Computed values

monoclinic ScAl₃N₄(010) [wurtzite (11-20)] deposited on cubic SiGe(110)
functional: r2SCAN+rVV10
work of separation: 2.16 J/m²
shortest distance across: 1.75 Å
interface dipole: -1.98 eV

cubic ZrN(100) deposited on orthorhombic Zr₂Se(100)
functional: r2SCAN+rVV10
work of separation: 1.30 J/m²
shortest distance across: 2.28 Å
contact potential: -1.75 eV

Pnma TiSi(001) on P63/mmc WS2(0001)
functional: r2SCAN+rVV10
remark: this method failed a lab check: work of separation
work of separation: 0.59 J/m²

tetragonal PrSF(001) deposited on cubic CdTe(100)
functional: r2SCAN+rVV10
work of separation: 0.39 J/m²
shortest distance across: 2.60 Å
interface dipole: -0.10 eV

I4/mmm NbGa3(001) on Fm-3m CdO(100)
functional: r2SCAN+rVV10
remark: this method failed a lab check: work of separation
work of separation: 1.33 J/m²

R-3m As(0001) on F-43m CdTe(110)
functional: r2SCAN+rVV10
remark: this method failed a lab check: work of separation
work of separation: 0.23 J/m²

antifluorite Be₂C(111) deposited on cubic ScN(100)
functional: r2SCAN+rVV10
work of separation: 1.21 J/m²
shortest distance across: 1.67 Å
interface dipole: 0.43 eV

monoclinic Ni₃Sn₄(001) deposited on antiperovskite Ti₃AlC(100)
functional: r2SCAN+rVV10
work of separation: 3.22 J/m²
shortest distance across: 1.91 Å
contact potential: -0.02 eV